RuIr3O8 [Immm], -3% biaxial strain in the (100) plane, other dimensions held / DFT (PBEsol) / average DOS within approximately ±0.4 eV of the Fermi level 0.429 states/eV per atom / strain energy Es 39.95 meV atom⁻¹ / average in-plane stress (tensile positive) -21.22 GPa
Sn2HfTiS8 [No. 10], on the lattice of TiVSn2S8 / rev-vdW-DF2 / average DOS within approximately ±0.4 eV of the Fermi level 0.203 states/eV per atom